Calculated properties

DFT-PBEsol run on corundum-type In2O3 in R-3c, (0001) surface, 7.4 Å film (remark: doubtful: it includes the strain energy of another functional's geometry) finished: γ_surf = 1.02 J m-2
DFT-PBEsol run on SrMgCuSb2 (strontium magnesium copper antimonide) in P3m1 finished: average volume per atom = 26.8 Å³/atom
DFT-PBE run on ordered Sn0.125Si0.875 in Pmm2, neutral Sn vacancy, 32-atom cell, Si-rich finished: defect formation energy = 3.02 eV
DFT-PBE run on Sc5Ta5Ge6 (scandium tantalum germanide) in Pm, neutral Ge vacancy (site 1 of 6), 32-atom cell, from the pure elements finished: defect formation energy = 3.35 eV
DFT-PBEsol run on vanadium(IV) oxide(R), under +1.6% of biaxial strain in the (001) plane finished: DOS near EF (about ±0.4 eV) = 0.544 states/eV per atom, spin polarization P close to the Fermi level = 65.77 %, maximum site-projected spin moment = 0.992 μB
TPSS run on karrooite (MgTi2O5) in Cmcm, (001) surface, 10.1 Å film finished: ionization potential = 6.12 eV
DFT-PBEsol run on YScAl2N4 (yttrium scandium aluminum nitride) in R-3m finished: hole conductivity effective mass (directional harmonic mean) = 0.449 m_e, isotropic shear modulus μ (Hill approximation) = 128.3 GPa, E_Hill = 320.7 GPa, elastic stiffness constant C11 = 402.9 GPa, elastic stiffness constant C12 = 133.4 GPa
DFT-PBE run on Al4P3N in P-43m, Ge at the P position, 1 in 12 finished: ΔE_sub = 2.16 eV
DFT-PBEsol run on BaPbLaPO6 in F-43m (remark: doubtful) finished: CBM effective mass = 0.48 m_e
DFT-PBEsol run on Cu2HfP2 (copper hafnium phosphide) in P-3m1, (0001) slab, 12.1 Å film finished: work function Φ = 4.56 eV
DFT-PBEsol run on CaInAlO4 in R3m finished: CBM effective mass = 0.32 m_e
DFT-PBEsol run on Sn2GeSeTe2(11-20) in P3m1, 6.4 Å film finished: γ_surf = 0.42 J m-2
DFT-PBEsol run on ordered Sc0.5Al0.5N in R-3m finished: unit cell dimension a = 3.023 Å, cell parameter along the c axis = 29.54 Å, theoretical density = 4.260 g/cm³, average nearest-neighbor distance = 2.120 Å, minimum interatomic distance = 2.077 Å
DFT-r2SCAN run on Al2Pd3 in I4/mmm finished: DOS near EF (about ±0.4 eV) = 0.323 states/eV per atom
DFT-HSE06 run on YSc2N3 (yttrium scandium nitride) in I4/mmm, (110) slab, 9.3 Å film finished: calculated band gap Eg = 1.00 eV
PET-MAD-S 1.6 (machine-learned potential) run on D022 NbPd3(100), 7.8 Å film finished: γ_surf = 2.14 J m-2
PBE+D3(BJ) run on In2Ga3Al3N8 (indium gallium aluminum nitride) in Pm, neutral In vacancy (site 1 of 2), 32-atom cell (remark: doubtful: the moment doesn't fit the electron count, so bands are partly filled on this k-mesh) finished: M_tot per cell = 2.749 μB, maximum site-projected spin moment = 0.663 μB
DFT-HSE06 run on TiSnSi8C10 in Pm finished: calculated band gap Eg = 2.17 eV
DFT-r2SCAN run on HfTaPtSe6 (hafnium tantalum platinum selenide), As at the Se position (next to 1 Hf and 2 Ta) in a sheet, 1 in 18 finished: work function Φ = 4.65 eV
DFT-PBE run on GaAl2InO6 (gallium aluminum indium oxide) in Cm finished: ΔEf = -2.24 eV atom⁻¹
DFT-PBEsol run on TiWGe2Si2 in C2, (100) surface, 6.2 Å film finished: work function Φ = 4.44 eV
DFT-PBEsol run on CaNi2P2 (calcium nickel phosphide) in I4/mmm finished: DOS near EF (about ±0.2 eV) = 0.425 states/eV per atom
DFT-PBEsol run on ordered Ge0.5Si0.5O2 in P21, neutral Si vacancy, 24-atom cell (remark: doubtful) finished: maximum site-projected spin moment = 0.798 μB
DFT-r2SCAN run on ordered CdS0.5Se0.5 in P3m1 finished: calculated widest band gap in the vicinity of the Fermi level = 1.145 eV, calculated E_LUMO − E_HOMO = 1.145 eV
DFT-r2SCAN run on actinium mononitride in P63mc, O at the N position, 1 in 24 finished: ΔE_sub = -3.36 eV
DFT-PBEsol run on alpha-niobium hemicarbide(100) in Pnma, 16.3 Å film finished: DOS near EF (about ±0.2 eV) = 0.570 states/eV per atom
DFT (LDA) run on K2NiAs2 (potassium nickel arsenide) in Cmcm finished: ΔEf = -0.44 eV atom⁻¹
DFT-PBEsol run on lithium zinc phosphide in F-43m, Pb at the Li position, 1 in 16 (remark: doubtful: it includes the strain energy of another functional's geometry) finished: ΔE_sub = 4.67 eV
DFT (LDA) run on MgCd2Zn3O6 (magnesium cadmium zinc oxide) in P31m finished: CBM effective mass = 0.12 m_e
DFT-PBEsol run on orthorhombic zinc germanium dinitride(100), 8.2 Å film finished: γ_surf = 1.73 J m-2
LAK run on ordered In0.5Al0.5N in P3m1, O at the N position (next to 3 Al and 1 In), 1 in 18 (remark: doubtful: it includes the strain energy of another functional's geometry) finished: ΔE_sub = -1.32 eV
PW91 run on xenotime-type scandium(III) phosphate(110), 4.7 Å film finished: ionization potential = 7.89 eV